BSi<sub>2</sub>As [I-42d, #122], (100) plane strained biaxially by +0.5%
functional: HSE06
remark: without LO-TO splitting
highest-frequency Γ mode without LO–TO splitting: 764 cm-1